Computed values

Si (silicon), gold at a substitutional site (AuSi), spin state with total moment 1 μB for defect charge 0 and 0 μB for defect charge -1 / HSE06 (remark: the spin is unsure) / mass-weighted displacement ΔQ between the charge states (0/-1): 1.98 amu^½ Å / largest displacement of an atom between the charge states (0/-1): 0.10 Å
hexagonal La2O3 (P-3m1), vacancy of La, in its lowest form at each charge / HSE06 (remark: not checked against measurements) / lowest principal value of the elastic dipole (positive if it expands the crystal) (charge -3, Fermi level at the valence band top): 6.2 eV / middle principal value of the elastic dipole (positive if it expands the crystal) (charge -3, Fermi level at the valence band top): 12.3 eV / highest principal value of the elastic dipole (positive if it expands the crystal) (charge -3, Fermi level at the valence band top): 12.3 eV
a Si dangling bond (backed by three O) near the interface of SiO2 on Si0.75Ge0.25(001) strained to Si, 3.6 Å into the amorphous SiO2 from interface 2, total charge 0, reaction: Si-H + H2O → Si-OH + H2 / HISS + transition-state theory with a kT/h prefactor (remark: one path at one site in one model; an end point may not be fully relaxed; the path dips below its start; not checked against measurements) / log10 of the zero-point-corrected forward rate per second (at 125 °C): -6.7 / log10 of the zero-point-corrected forward rate per second (at 400 °C): 1.5
hafnium nickel silicide HfNi2Si2 (I4/mmm, #139) / r2SCAN + spin-orbit coupling + Boltzmann transport (remark: the same calculation in r2SCAN missed its lab check) / phonon-limited resistivity at 373 K (along a): 20.2 μΩ cm / phonon-limited resistivity at 373 K (along c): 10.9 μΩ cm / phonon-limited resistivity at 373 K (averaged over directions): 15.8 μΩ cm
a-InGaZnO4 at a low density of 5.53 g/cm³, O atom (bonded to 2 In and 2 Zn; 3.59 Å from the defect) at interstitial H (charge +1; as a hydroxyl; nearest metals Zn at 2.3 Å, Ga at 2.5 Å, In at 2.6 Å, Zn at 2.8 Å and In at 2.9 Å) / LAK on r2SCAN geometries (remark: such values missed their lab check; a learned potential made the glass) / quadrupole coupling C_Q of ¹⁷O: 3.39 MHz
a 5-atom Ta cluster on monolayer WSe2, lowest form found, unreacted with the surface / PBEsol (remark: the same calculation in r2SCAN+rVV10 missed its lab check; rests on an intact structure that is metastable against reacting with the surface) / binding energy per atom against isolated adatoms (positive if bound): 3.47 eV / energy to detach one atom as an isolated adatom: 4.67 eV / energy per atom relative to the bulk metal: 3.10 eV / binding energy per atom against free atoms (positive if bound): 5.83 eV / energy to split into adsorbed clusters of 3 and 2 atoms: 6.19 eV
amorphous 1:2:1 indium-gallium-zinc oxide, O atom (bonded to 2 Ga and 2 Zn; to 2 Ga and 1 Zn without the defect; 2.35 Å from the defect) at an O vacancy holding one H (charge -1; as H on metal; the missing O was bonded to 3 Ga; nearest metals Ga at 1.4 Å, Zn at 2.0 Å, Ga at 2.3 Å, Zn at 3.0 Å and Ga at 3.2 Å) / LAK on r2SCAN geometries (remark: such values missed their lab check; a learned potential made the glass; metals trap two of the electrons, and in HSE06 such forms are almost never as stable as charge +1) / quadrupole coupling C_Q of ¹⁷O: -3.70 MHz
the gas-phase dissociative electron attachment e⁻ + Ti(OH)4 → Ti(OH)3⁻ + OH / PBE0-D3(BJ)//ωB97X-D3(BJ) (remark: not checked against measurements) / thermochemical threshold energy at 0 K: 4.32 eV